Calculated properties

At the r2SCAN level, bcc Mo(211) with an ordered adlayer of one H atom per primitive surface cell ((1×1) surface cell) (remark: not checked against measurements; the layer's order was imposed; the layer has no moiré or disorder to scatter from) shows a share of reflected electrons that change band of 0.15.
At the transition-state theory on HSE06-D3(BJ)//r2SCAN+rVV10 level, the reaction MoCl5 → MoCl4* + Cl* at a full inhibitor layer of (dimethylamino)trimethylsilane (bound by SiMe3(NMe2) + H* → SiC3H9* + C2H7N; 3.4 per nm²), less one molecule per cell, on amorphous TiO₂ surface with an OH density of 4.1 nm⁻² (cell footprint 1.46 nm², gas pressure set to 10 Pa) (remark: not checked against measurements; a product has no bond to the surface, and might desorb; from a constrained structure, not a true saddle; one patch of a glass that a learned potential made; the product can fall back, so it assumes a further step that takes 1 s; with estimated vibrations) shows a log10 of the net rate per site in s⁻¹ at 250 °C, ignoring competing reactions of -0.2, a log10 of the net rate per site in s⁻¹ at 400 °C, ignoring competing reactions of -3.3 and a log10 of the net rate per site in s⁻¹ at 550 °C, ignoring competing reactions of -5.3.